DFT results

[DFT (LDA)] ZrSnPt2S8 (space group P3m1), Li_{i}[0] center, calculated in a cell of 36 atoms (remark: doubtful): total spin moment m_s of the cell = 0.038 μ_B, highest spin moment of any atom = 0.005 μ_B
[DFT-PBEsol] TiS3 (space group P21/m), Co substituting for S (site 3 of 3), 1 in 24: total spin moment m_s of the cell = 1 μ_B, highest spin moment of any atom = 1.645 μ_B
[PBEsol+U] alpha-PbO2-type GeO2 (space group Pbcn), V substituting for Ge, 1 in 8: total spin moment m_s of the cell = 1 μ_B, highest spin moment of any atom = 1.002 μ_B
[DFT-PBEsol] hexagonal GdInO3, N_{O} center (site 4 of 4), sublattice concentration 1/18 (remark: doubtful): total spin moment m_s of the cell = 43 μ_B
[WC] ZnCo2O4 (space group Fd-3m), neutral Zn-on-Co antisite, 28-atom cell: total spin moment m_s of the cell = 1 μ_B, highest spin moment of any atom = 0.227 μ_B
[r²SCAN+D3(BJ)] ordered MoS1.5Se0.5 (space group R3m), P_{Se} center (site 1 of 2), sublattice concentration 1/6 (remark: doubtful): total spin moment m_s of the cell = 0.000 μ_B, highest spin moment of any atom = 0.000 μ_B
[DFT-PBEsol] K2NaGaI4 (space group P2/m), Se_{I} center (next to 2 Ga, 3 K and 1 Na), with 12.5% selenium: total spin moment m_s of the cell = 0.969 μ_B, highest spin moment of any atom = 0.245 μ_B
[r²SCAN+D4] InAl2N3 (space group Imm2), V_{N}[0] center (next to 2 Al), calculated in a cell of 54 atoms: total spin moment m_s of the cell = 1 μ_B, highest spin moment of any atom = 0.048 μ_B